DFT results

Na₅BrI₄ (I4/mmm, tetragonal), S substituting for I (S_{I}) (site 2 of 2), 1 of 12 replaced
functional: r²SCAN
M_tot per cell: 1 μB
largest local spin magnetic moment μ_spin: 0.745 μB

KHS (Cmcm), (100) surface, 7.0 Å film
functional: r²SCAN
valence band maximum below the vacuum level: 4.6 eV

Ga₃Sc₁₀Sb₃ (P-62m, hexagonal), neutral Ga on the Sb site (Ga_{Sb}), 32-atom supercell
functional: r2SCAN+SOC
DOS near EF (about ±0.4 eV): 0.684 states/eV per atom

Fr2KAlCl6 (Fm-3m), (110) surface, 7.5 Å film
functional: GAM
EA: 2.1 eV

Ba4Pt4In2SnPbGe8 (I4mm)
functional: HSEsol
computed bandgap energy: 0.0 eV

SnHfMg₄O₈ (F-43m, cubic), Bi substituting for Sn (Bi_{Sn}), 1 of 4 replaced
functional: r²SCAN
substitution energy E_sub: 2.6 eV

ZnNiIrSr (R3m, rhombohedral)
functional: GGA-PBEsol
formation enthalpy: -0.2 eV atom⁻¹

Ti6CuTeSe (P-6)
functional: r²SCAN
DOS near EF (about ±0.4 eV): 0.732 states/eV per atom
alloy formation enthalpy from the P-62m parent compounds Ti₆CuTe₂ and Ti₆CuSe₂: 6.572 meV per atom

Ni₃Co₂Fe₃ (110) surface (P4mm, tetragonal), 8.6 Å thick
functional: r²SCAN
net magnetization: 1.9 μ_B/atom

AuPt₆W (P4/mmm, tetragonal), Pd substituting for Au (Pd_{Au}), 1 of 4 replaced
functional: MS-B86bl
remark: doubtful: it includes the strain energy of another functional's geometry
substitution energy E_sub: -0.3 eV

FeMnYSi₂ (100) surface (I-4m2, tetragonal), 7.7 Å thick
functional: r²SCAN
net magnetization: 0.9 μ_B/atom

In₂NiY (001) surface (Cmcm, orthorhombic), 10.9 Å thick
functional: LDA
DOS near EF (about ±0.2 eV): 0.805 states/eV per atom

WSeTe, Ga substituting for W (Ga_{W}) in a sheet, Ga doping level: 12.5%
functional: HSE
DOS near EF (about ±0.4 eV): 0.144 states/eV per atom

Sc4AgZn (P4/mmm), (101) surface, 9.4 Å film
functional: r²SCAN
E_vac − EF: 3.1 eV

MnBaCO₃F₂ (P6₃/m, hexagonal), neutral Mn vacancy (V_{Mn}), 48-atom supercell
functional: r²SCAN
mean outward displacement of first-shell atoms from the defect site: 0.147 Å
largest displacement of a host atom: 0.273 Å

Sr2Ag2In, (101) film, about 9 Å thick (on the ordered crystal's own axes)
functional: GGA-PBEsol
a-axis lattice constant: 8.045 Å
cell parameter along the b axis: 9.110 Å
average nearest-neighbor distance ⟨dNN⟩: 2.931 Å
geometric thickness (center to center of the outermost atoms): 8.869 Å

Ga₂PAs (010) surface (P2₁/m, monoclinic), 5.9 Å thick
functional: HSE12
computed Eg^dir: 0.801 eV
experiment: GaP0.5As0.5 (alloy, F-43m): smallest direct gap 2.04 eV (polycrystal, 1e+17 carriers per cm³, 300 K, electroreflectance)

Sn₂ZrBaO₇ (C2, monoclinic)
functional: HSE
average electron effective mass: 0.46 m_e

La2NiSn4 (Amm2), (110) surface, 4.8 Å film
functional: HSE12s
E_vac − EF: 3.5 eV

SnAg₁₂GeS₂O₁₆ (I-4m2, tetragonal)
functional: MACE-MPA-0 (machine-learned potential)
arithmetic mean of the Voigt and Reuss shear moduli: 19.33 GPa
Hill-averaged Young's modulus: 52.23 GPa
Γ-point frequency of the computational cell's topmost phonon branch: 964.2 1/cm
alloy formation enthalpy from the I41/amd parent compounds Ag₆GeSO₈ and Ag₆SnSO₈: 0.547 meV per atom
νH: 0.351
longitudinal acoustic velocity (polycrystalline average): 3.670 km s⁻¹

CaC₁₂ (P6/mmm, hexagonal), two-dimensional crystal, 3-layer stack
functional: SCAN+rVV10
E_vac − EF: 3.5 eV

NaFeAlH6 (P312), neutral Fe vacancy, 72-atom cell, from the pure elements
functional: r2SCAN+rVV10
remark: doubtful: it includes the strain energy of another functional's geometry
energy of formation: 3.5 eV

PtBaGe₃ (Fmm2, orthorhombic)
functional: GGA-PBEsol
DOS near EF (about ±0.4 eV): 0.328 states/eV per atom

MnSrSi (100) surface (P4/nmm, tetragonal), 3.9 Å thick
functional: r²SCAN
E_vac − EF: 3.4 eV